Computed values

When the gas-phase reaction GaH3 + HF → GaH2F + H2 is calculated with CCSD(T)//PBE0-D3(BJ) (remark: not checked against measurements; the barrier from the reactants' complex may be much higher), the enthalpy of activation at 298 K (one step, relative to separated reactants) is 23.6 kJ/mol.
We ran ωB97M(2)//PBE0-D3(BJ) on the gas-phase reaction Si(CH3)3(N(CH3)2) → Si(CH2)(CH3)(N(CH3)2) + CH4 (remark: the same calculation in ωB97M-V missed its lab check on main-group barriers) and found that its transition-state enthalpy relative to reactants at 298 K, one step is 350.4 kJ/mol.
We ran PBE0-D3(BJ)//ωB97X-D3(BJ) on the reaction Ta(CH3)3Cl2(g) + SiH4(g) → Ta(SiH3)(CH3)2Cl2(g) + CH4(g) (remark: not checked against measurements) and found that its activation enthalpy at 298 K relative to the separated reactants on the singlet surface is 101.7 kJ/mol.
We ran PBE0-D3(BJ)//ωB97X-D3(BJ) on the gas-phase reaction Al(CH3CH(CH3)O)(CH3)2 + cyclo[CH2SiH2CH2SiH2] → Al(CH2SiH2CH2SiH2CH3)(CH3CH(CH3)O)(CH3) (second reactant: a molecular model of a carbosilane ring of two Si; surface modeled: a low-k organosilicate) (remark: not checked against measurements; another of the model's groups binds in the highest saddle, which may lie too low) and found that its activation enthalpy at 298 K relative to the separated reactants on the singlet surface is 78.6 kJ/mol.
When the gas-phase reaction SbH2(NMe2) → SbH + HNMe2 is calculated with r2SCAN-D4//PBE0-D3(BJ) (remark: not checked against measurements; the products need a change of spin), the HTS − H_reactants at 298 K, single step is 150.2 kJ/mol.
We ran ωB97M-V//ωB97X-D3(BJ) on the gas-phase protolysis Rh(CH2CHCHCH2)Cp + HCOOH → Rh(CH2CHCHCH2)(HCOO) + CpH (remark: this method missed its lab check on activation energies) and found that its activation enthalpy at 298 K relative to the separated reactants on the singlet surface is 115.2 kJ/mol.
When the gas-phase reaction HfI4 + SiCl(OSiH3)3 → HfClI3 + SiI(OSiH3)3 (second reactant: a molecular model of a chloride; surface modeled: silica) is calculated with ωB97M-V//ωB97X-D3(BJ) (remark: not checked against measurements; another of the model's groups binds in the highest saddle, which may lie too low), the activation enthalpy at 298 K relative to the separated reactants on the singlet surface is 52.1 kJ/mol.
We ran ωB97M-V//PBE0-D3(BJ) in PySCF on the gas-phase reaction SiH3OCH(CH2N(CH3)2)(CH3) → SiHOCH(CH2N(CH3)2)(CH3) + H2 (remark: this method missed its lab check on main-group barriers) and found that its transition-state enthalpy relative to reactants at 298 K, one step is 256.9 kJ/mol.